tetragonal As2 Ge1 Hf2 Si1 (P-4m2) | r2SCAN | B_0: 127 GPa
BeGa2SnAs4 (Pmn21), interstitial H | r2SCAN | binding energy for single-H insertion: -1.57 eV | relaxation volume of one H interstitial: 6.6 Å3 | change in total cell magnetisation on addition of one hydrogen atom: 1 Bohr magnetons
orthorhombic Co2 Mn1 Sb1 (Cmcm) | r2SCAN | net spin moment: 1.84 μ_B/atom
triclinic Bi8 In3 Ir1 O28 Sb1 Ta3 (P1), (010) facet | r2SCAN | E_surf: 0.83 J m⁻²
Ba2ZnHfO5 (Imma) | HSE06 | calculated electronic band gap: 3.71 eV
tetragonal Cs5 Na4 Te4 (I4/mmm) | r2SCAN+rVV10 | crystal density: 3.73 g cm⁻³ | energy relative to competing phases: 22 meV atom⁻¹ | energy of cohesion: 2.55 eV atom⁻¹ | density of states at the Fermi level: 0.13 per eV per atom
trigonal Na1 Se6 Zr3 (P-31m) | r2SCAN | net spin moment: 0.00 μ_B/atom
orthorhombic Hf1 Se2 Si6 Ti1 Zr2 (Amm2) | r2SCAN | crystal density: 5.99 g cm⁻³ | energy relative to competing phases: 5 meV atom⁻¹ | energy of cohesion: 5.50 eV atom⁻¹ | density of states at the Fermi level: 0.16 per eV per atom